transition-state theory on rev-vdW-DF2//r2SCAN+rVV10 gives the etch step (*NH)2(*O)SiF + HF(g) → (*NH)(*O)SiF2···*NH2 (HF adding across the Si-N back bond; NH in place of two of the site's O neighbours) on silanol-terminated alpha-cristobalite SiO2 (101) surface, 4.9 OH nm⁻², all single silanols (1.63 nm^2 surface supercell) (remark: r2SCAN+rVV10 missed its lab check on barriers; a lower path may exist) a log10 of the rate of crossing the barrier in s⁻¹ (from the gas at 1 Torr, per free site, 25 °C) of -3.0, a log10 of the rate of crossing the barrier in s⁻¹ (from the gas at 1 Torr, per free site, 250 °C) of -0.8, a log10 of the rate of crossing the barrier in s⁻¹ (from the gas at 1 Torr, per free site, 600 °C) of 0.4, a log10 of the rate constant of crossing the barrier in s⁻¹ (from the adsorbed state, 25 °C) of -1.2, a log10 of the rate constant of crossing the barrier in s⁻¹ (from the adsorbed state, 250 °C) of 4.8 and a log10 of the rate constant of crossing the barrier in s⁻¹ (from the adsorbed state, 600 °C) of 8.0.